crystal  symmetry  case  functional  remark  result
O vacancy capturing one H in amorphous In-Zn-O (In:Zn = 1:1)  -  -  r2SCAN  a learned potential made the glass; not checked against measurements; only 9 of 21 sites gave a value; in r2SCAN it would probably ionise first at some sites  standard deviation over sites of the lowest single-hop migration barrier for H moving between metal atoms, charge state +1 0.45 eV
amorphous Al2O3 surface bearing 7.2 OH groups per nm²  -  reaction [C6H5N]H* + Ru(EtCp)2 → [C6H5N]Ru(EtCp)* + EtCpH (Ru(EtCp)2 = bis(ethylcyclopentadienyl)ruthenium) at a full inhibitor layer of aniline (bound by aniline + OH* → C6H6N* + H2O; 4.5 per nm²), less one molecule per cell,, slab cell with a surface area of 1.11 nm²  r2SCAN+rVV10  one patch of a glass that a learned potential made; the slab has a lower form  net Bader charge of the reacting N atom at the TS -1.48 e; net Bader charge of the reacting H atom at the TS 0.30 e; net Bader charge of the reacting Ru atom at the TS 0.78 e; net Bader charge of the reacting C atom at the TS -0.15 e
amorphous InGaZnO4 with a low mass density of 4.75 g cm⁻³  -  In atom (bonded to 5 O; 3.59 Å from the defect) at an O vacancy holding one H (charge +1; as H on metal; the missing O was bonded to 2 In and 1 Zn; nearest metals In at 1.7 Å, In at 2.4 Å, Ga at 3.1 Å, Zn at 3.3 Å and In at 3.6 Å)  r2SCAN  not checked against measurements; a learned potential made the glass; without the cell's charged background, about 0.2 eV higher per unit of positive charge; with the core hole its sign may differ  ΔEB(In 1s, initial state) with respect to the pristine-film In average 0.23 eV; defect-induced initial-state shift in the In 1s binding energy of the same atom 0.07 eV
a-InGaZnO (In:Ga:Zn = 1:3:2)  -  O atom (neighbours Ga at 1.91 Å (which has 5 O), Zn at 1.94 Å (4 O), In at 2.02 Å (5 O)), quenched structure 1, no defects, broadening of 1 eV, energy axis shifted so the ZnO peak matches experiment  LAK with a full core hole on r2SCAN geometries  not checked against measurements; a learned potential made the glass  X-ray absorption cross-section σ at O K-edge peak 1 of 2 0.79 Mb; oxygen K-edge photoabsorption cross section at peak 2 of 2 0.80 Mb
gas-phase reaction ZnMe(OPh) → ZnMe + OPh  -  -  a collision-limit estimate on CCSD(T)//PBE0-D3(BJ)  not checked against measurements  log₁₀ of the upper-bound high-pressure-limit rate coefficient in s⁻¹ at 200 °C -18.0; log₁₀ of the upper-bound high-pressure-limit rate coefficient in s⁻¹ at 300 °C -11.7; log₁₀ of the upper-bound high-pressure-limit rate coefficient in s⁻¹ at 400 °C -7.2
dissociation of adsorbed AlI into adsorbed Al and I on the Al-terminated Al3Ta(110) surface  -  -  harmonic transition-state theory on RPBE//rev-vdW-DF2  the surface itself rearranges; the saddle has no imaginary mode on a rigid slab  lg(k_fwd/s⁻¹) at 200 °C 11.8; lg(k_fwd/s⁻¹) at 300 °C 12.0; lg(k_fwd/s⁻¹) at 400 °C 12.1
non-crystalline AlOF  -  reaction Al* + 3 F* + 2 HNMe2(g) → Al vacancy + AlF(NMe2)2(g) + 2 HF(g) at a top Al atom (originally bonded to 4 F and 2 O), 1.39 nm² cell of a rebuilt version of the surface  HSE06-D3(BJ)//r2SCAN+rVV10  r2SCAN+rVV10 missed its lab check on which materials etch; one site of one small amorphous model  total reaction energy per atom removed 7.16 eV
Ta (tantalum)  Im-3m  hydrostatic tensile loading  PBEsol  past the first instability in r2SCAN  σ_hyd (tensile, mean linear strain 8%) 30.9 GPa; σ_hyd (tensile, mean linear strain 10%) 34.3 GPa; σ_hyd (tensile, mean linear strain 12%) 36.5 GPa; σ_hyd (tensile, mean linear strain 14%) 37.9 GPa; σ_hyd (tensile, mean linear strain 16%) 38.5 GPa; σ_hyd (tensile, mean linear strain 18%) 38.5 GPa
indium gallium oxide (amorphous, 1 In per 1 Ga)  -  In atom (neighbours O at 2.08, 2.13, 2.13, 2.17 and 2.26 Å; nearest metal Ga at 3.02 Å; 2.52 Å from the defect) at an O vacancy (charge +1; the missing O was bonded to 3 In and 1 Ga; nearest metals In at 2.1 Å, In at 2.2 Å, In at 2.5 Å, Ga at 3.2 Å and Ga at 3.2 Å)  LAK on r2SCAN geometries  not checked against measurements; a learned potential made the glass; the isotropic part lacks core polarization; this form is never the stable one in HSE06  isotropic ¹¹⁵In HFCC 235 MHz; ¹¹⁵In hyperfine coupling tensor principal component (smallest in magnitude) 223 MHz; intermediate-magnitude principal value of the ¹¹⁵In hyperfine tensor 225 MHz; ¹¹⁵In A-tensor principal value (largest by absolute value) 257 MHz
the 180° domain wall on (31-40) in wurtzite AlN  -  an IDB* with a kink every 3½ cells, whose step moves those kinks  HSE06 on r2SCAN+rVV10 geometries  not checked against measurements  domain wall formation energy (DWE) 276.2 mJ/m²; activation energy per unit area for moving the entire domain wall one step 145.5 mJ/m²
gallium zinc oxide (amorphous, 1 Ga per 5 Zn)  -  O atom (bonded to 4 Zn at 1.93 to 2.02 Å) (the lower in coupling of 2 such), pristine structure from quench run 2  r2SCAN  such values missed their lab check; a learned potential made the glass; the sign means little, as η is near 1  C_Q(¹⁷O) -1.88 MHz; EFG asymmetry parameter η 0.94
ligand exchange reaction [Pd(H2O)4]²⁺ + C3H4N2 → [Pd(C3H4N2)(H2O)3]²⁺ + H2O in water  -  ligand, in any protonation state: pyrazole  ωB97M-V/SMD//B3LYP-D4 with 12 explicit outer waters  this method missed its lab check; the method's mean absolute error on like measurements is 1.8 log units; a structure keeps a stray imaginary mode  decadic logarithm of the complexation constant at 25 °C 8.9; ΔrG° at 25 °C -50.9 kJ/mol
alpha-quartz silica  -  F_O–P_Si pair, most favourable atomic arrangement for each defect charge  HSE06  not checked against measurements  change in charged-state formation energy at EF = VBM, q = -2, hydrostatic ΔV/V = -1.5% 19 meV; change in charged-state formation energy at EF = VBM, q = -2, hydrostatic ΔV/V = +1.5% -18 meV; change in defect formation energy at -2% biaxial strain in the (001) plane for charge state -2, with the Fermi level at the VBM 123 meV; change in defect formation energy at +2% biaxial strain in the (001) plane for charge state -2, with the Fermi level at the VBM -139 meV; ΔE_form (-1% strain, uniaxial stress ∥ [100], q = -2, EF at VBM, most stable orientation) 10 meV; ΔE_form (+1% strain, uniaxial stress ∥ [100], q = -2, EF at VBM, most stable orientation) -100 meV
wurtzite gallium nitride  -  As_Ga, most favourable atomic arrangement for each defect charge  HSE06  not checked against measurements  (0/2+) level relative to the valence band maximum 2.73 eV; dε(+2/0)/dP, referenced to the VBM 17 meV/GPa; d[EC − ε(+2/0)]/dP 21 meV/GPa
the gas-phase reaction Mo(NMe2)4 → MoH(NMe2)3 + MeN=CH2  -  -  ωB97M-V//PBE0-D3(BJ)  not checked against measurements; a ground state's spin is unsure  ΔH_rxn at 298 K 176.1 kJ/mol; Gibbs free energy of reaction at 298 K and 1 bar 112 kJ/mol; Gibbs free energy of reaction at 500 K and 1 bar 67 kJ/mol; Gibbs free energy of reaction at 700 K and 1 bar 23 kJ/mol
gaseous SH  -  name: sulfanyl radical  ωB97X-D3(BJ)  -  net Hirshfeld charge on the S atom -0.07 e; net Hirshfeld charge on the H atom 0.07 e; Hirshfeld spin population ρ_spin(S) 0.97; Hirshfeld spin population ρ_spin(H) 0.03